{"compound": "ordered Mo₀.₅W₀.₅STe", "space_group": "P6̄m2", "system": "neutral W vacancy, 24-atom supercell, -0.75% in-plane biaxial strain, (0001)-oriented in the ordered crystal's frame", "method": "PBE+D3(BJ)", "average nearest-neighbor outward relaxation at the defect site [Å]": 0.041, "largest displacement of a host atom [Å]": 0.096}
{"compound": "(001)-oriented O₃SnZn surface", "space_group": "C2/m", "system": "6.0-Å-thick slab", "method": "DFT (PBE)", "CBM depth below vacuum [eV]": 5.68}